Calculations on Ni2GaP (space group P21/c) with r²SCAN yield a Ni 3d PDOS at E<sub>F</sub> (states/eV/Ni atom) of 0.35, a Ga 4s PDOS at E<sub>F</sub> (states/eV/Ga atom) of 0.062, a Ga 4p PDOS at E<sub>F</sub> (states/eV/Ga atom) of 0.15 and a P 3p PDOS at E<sub>F</sub> (states/eV/P atom) of 0.25. With r²SCAN, we obtain for LaAg2Al10 (space group Fmmm) a La 5d PDOS at E<sub>F</sub> (states/eV/La atom) of 0.53, a La 4f PDOS at E<sub>F</sub> (states/eV/La atom) of 0.17, an Ag 4d PDOS at E<sub>F</sub> (states/eV/Ag atom) of 0.057 and an Al 3p PDOS at E<sub>F</sub> (states/eV/Al atom) of 0.23. Calculations on tetragonal Y<sub>3</sub>AuZn<sub>2</sub> (space group No. 123) with r²SCAN yield an Y 4d PDOS at E<sub>F</sub> (states/eV/Y atom) of 0.98, an Au 5d PDOS at E<sub>F</sub> (states/eV/Au atom) of 0.063 and a Zn 3d PDOS at E<sub>F</sub> (states/eV/Zn atom) of 0.017. Calculations on CoPt3Ge4 (space group Pm) with r²SCAN yield a Co 3d PDOS at E<sub>F</sub> (states/eV/Co atom) of 0.48, a Pt 5d PDOS at E<sub>F</sub> (states/eV/Pt atom) of 0.16, a Ge 4s PDOS at E<sub>F</sub> (states/eV/Ge atom) of 0.048 and a Ge 4p PDOS at E<sub>F</sub> (states/eV/Ge atom) of 0.15. With r²SCAN, we obtain for tetragonal Cu<sub>5</sub>SnP (space group No. 123) a Cu 3d PDOS at E<sub>F</sub> (states/eV/Cu atom) of 0.11, a Sn 5s PDOS at E<sub>F</sub> (states/eV/Sn atom) of 0.078, a Sn 5p PDOS at E<sub>F</sub> (states/eV/Sn atom) of 0.46 and a P 3p PDOS at E<sub>F</sub> (states/eV/P atom) of 0.38. With r²SCAN, we obtain for trigonal CaTiRuO<sub>6</sub> (space group No. 147) a Ca 3d PDOS at E<sub>F</sub> (states/eV/Ca atom) of 0.050, a Ti 3d PDOS at E<sub>F</sub> (states/eV/Ti atom) of 0.080, a Ru 4d PDOS at E<sub>F</sub> (states/eV/Ru atom) of 1.52 and an O 2p PDOS at E<sub>F</sub> (states/eV/O atom) of 0.40. With r²SCAN, we obtain for cubic NbRuRhZn (space group No. 216) a Nb 4d PDOS at E<sub>F</sub> (states/eV/Nb atom) of 0.075, a Ru 4d PDOS at E<sub>F</sub> (states/eV/Ru atom) of 0.15, a Rh 4d PDOS at E<sub>F</sub> (states/eV/Rh atom) of 0.13 and a Zn 3d PDOS at E<sub>F</sub> (states/eV/Zn atom) of 0.002. With r²SCAN, we obtain for tetragonal SrPt<sub>4</sub>In<sub>6</sub> (space group No. 121) a Sr 4d PDOS at E<sub>F</sub> (states/eV/Sr atom) of 0.43, a Pt 5d PDOS at E<sub>F</sub> (states/eV/Pt atom) of 0.20, an In 5s PDOS at E<sub>F</sub> (states/eV/In atom) of 0.051 and an In 5p PDOS at E<sub>F</sub> (states/eV/In atom) of 0.50. With r2SCAN+rVV10, we obtain for rhombohedral Y<sub>3</sub>Te<sub>2</sub> (space group No. 166) an Y 4d PDOS at E<sub>F</sub> (states/eV/Y atom) of 0.82, a Te 5s PDOS at E<sub>F</sub> (states/eV/Te atom) of 0.003 and a Te 5p PDOS at E<sub>F</sub> (states/eV/Te atom) of 0.064. With r²SCAN, we obtain for Ag2ZnGa (space group P4/mmm) an Ag 4d PDOS at E<sub>F</sub> (states/eV/Ag atom) of 0.039, a Zn 3d PDOS at E<sub>F</sub> (states/eV/Zn atom) of 0.004, a Ga 4s PDOS at E<sub>F</sub> (states/eV/Ga atom) of 0.13 and a Ga 4p PDOS at E<sub>F</sub> (states/eV/Ga atom) of 0.33. Calculations on orthorhombic BaAu<sub>10</sub>Sb (space group No. 47) with r²SCAN yield a Ba 5d PDOS at E<sub>F</sub> (states/eV/Ba atom) of 0.33, an Au 5d PDOS at E<sub>F</sub> (states/eV/Au atom) of 0.084, a Sb 5s PDOS at E<sub>F</sub> (states/eV/Sb atom) of 0.020 and a Sb 5p PDOS at E<sub>F</sub> (states/eV/Sb atom) of 1.38. With r²SCAN, we obtain for HfPt6Sn (space group P4/mmm) a Hf 5d PDOS at E<sub>F</sub> (states/eV/Hf atom) of 0.023, a Pt 5d PDOS at E<sub>F</sub> (states/eV/Pt atom) of 0.27, a Sn 5s PDOS at E<sub>F</sub> (states/eV/Sn atom) of 0.003 and a Sn 5p PDOS at E<sub>F</sub> (states/eV/Sn atom) of 0.096. Calculations on rhombohedral PtCuZn<sub>6</sub> (space group No. 166) with r²SCAN yield a Pt 5d PDOS at E<sub>F</sub> (states/eV/Pt atom) of 0.19, a Cu 3d PDOS at E<sub>F</sub> (states/eV/Cu atom) of 0.050 and a Zn 3d PDOS at E<sub>F</sub> (states/eV/Zn atom) of 0.005. With r²SCAN, we obtain for monoclinic Sc<sub>8</sub>IrGa<sub>2</sub> (space group No. 12) a Sc 3d PDOS at E<sub>F</sub> (states/eV/Sc atom) of 0.49, an Ir 5d PDOS at E<sub>F</sub> (states/eV/Ir atom) of 0.099, a Ga 4s PDOS at E<sub>F</sub> (states/eV/Ga atom) of 0.010 and a Ga 4p PDOS at E<sub>F</sub> (states/eV/Ga atom) of 0.11. With r²SCAN, we obtain for TiNbSnC (space group P63mc) a Ti 3d PDOS at E<sub>F</sub> (states/eV/Ti atom) of 0.95, a Nb 4d PDOS at E<sub>F</sub> (states/eV/Nb atom) of 1.04, a Sn 5s PDOS at E<sub>F</sub> (states/eV/Sn atom) of 0.044, a Sn 5p PDOS at E<sub>F</sub> (states/eV/Sn atom) of 0.22 and a C 2p PDOS at E<sub>F</sub> (states/eV/C atom) of 0.074. With r²SCAN, we obtain for Mg3Ag2Ga4Al2 (space group P-3m1) an Ag 4d PDOS at E<sub>F</sub> (states/eV/Ag atom) of 0.044, a Ga 4s PDOS at E<sub>F</sub> (states/eV/Ga atom) of 0.043, a Ga 4p PDOS at E<sub>F</sub> (states/eV/Ga atom) of 0.32 and an Al 3p PDOS at E<sub>F</sub> (states/eV/Al atom) of 0.12. With r²SCAN, we obtain for cubic VFeRuGa (space group No. 216) a V 3d PDOS at E<sub>F</sub> (states/eV/V atom) of 0.19, a Fe 3d PDOS at E<sub>F</sub> (states/eV/Fe atom) of 0.084, a Ru 4d PDOS at E<sub>F</sub> (states/eV/Ru atom) of 0.044, a Ga 4s PDOS at E<sub>F</sub> (states/eV/Ga atom) of 0.00 and a Ga 4p PDOS at E<sub>F</sub> (states/eV/Ga atom) of 0.007. With r²SCAN, we obtain for tetragonal MoZnSn<sub>4</sub> (space group No. 140) a Mo 4d PDOS at E<sub>F</sub> (states/eV/Mo atom) of 1.67, a Zn 3d PDOS at E<sub>F</sub> (states/eV/Zn atom) of 0.020, a Sn 5s PDOS at E<sub>F</sub> (states/eV/Sn atom) of 0.047 and a Sn 5p PDOS at E<sub>F</sub> (states/eV/Sn atom) of 0.38. Calculations on hexagonal Zr<sub>5</sub>Ga<sub>3</sub>S (space group No. 193) with r²SCAN yield a Zr 4d PDOS at E<sub>F</sub> (states/eV/Zr atom) of 0.91, a Ga 4s PDOS at E<sub>F</sub> (states/eV/Ga atom) of 0.005, a Ga 4p PDOS at E<sub>F</sub> (states/eV/Ga atom) of 0.17 and a S 3p PDOS at E<sub>F</sub> (states/eV/S atom) of 0.076. With r²SCAN, we obtain for tetragonal ordered Hf<sub>0.5</sub>Zr<sub>0.5</sub>Ru (space group No. 123) a Hf 5d PDOS at E<sub>F</sub> (states/eV/Hf atom) of 0.19, a Zr 4d PDOS at E<sub>F</sub> (states/eV/Zr atom) of 0.21 and a Ru 4d PDOS at E<sub>F</sub> (states/eV/Ru atom) of 0.13. Calculations on tetragonal ordered HgSe<sub>0.5</sub>S<sub>0.5</sub> (space group No. 122) with r2SCAN+rVV10 yield a Hg 5d PDOS at E<sub>F</sub> (states/eV/Hg atom) of 0.001, a Se 4p PDOS at E<sub>F</sub> (states/eV/Se atom) of 0.010 and a S 3p PDOS at E<sub>F</sub> (states/eV/S atom) of 0.008. Calculations on rhombohedral Rb<sub>4</sub>NaCe<sub>3</sub>O<sub>8</sub> (space group No. 166) with r2SCAN+U yield a Ce 5d PDOS at E<sub>F</sub> (states/eV/Ce atom) of 0.008, a Ce 4f PDOS at E<sub>F</sub> (states/eV/Ce atom) of 3.84 and an O 2p PDOS at E<sub>F</sub> (states/eV/O atom) of 0.007. Calculations on Ba3In4Ge4 (space group Immm) with r²SCAN yield a Ba 5d PDOS at E<sub>F</sub> (states/eV/Ba atom) of 0.22, an In 5s PDOS at E<sub>F</sub> (states/eV/In atom) of 0.12, an In 5p PDOS at E<sub>F</sub> (states/eV/In atom) of 0.19, a Ge 4s PDOS at E<sub>F</sub> (states/eV/Ge atom) of 0.063 and a Ge 4p PDOS at E<sub>F</sub> (states/eV/Ge atom) of 0.21. With r²SCAN, we obtain for hexagonal Mg<sub>14</sub>GaSi (space group No. 187) a Ga 4s PDOS at E<sub>F</sub> (states/eV/Ga atom) of 0.073, a Ga 4p PDOS at E<sub>F</sub> (states/eV/Ga atom) of 0.56 and a Si 3p PDOS at E<sub>F</sub> (states/eV/Si atom) of 0.66.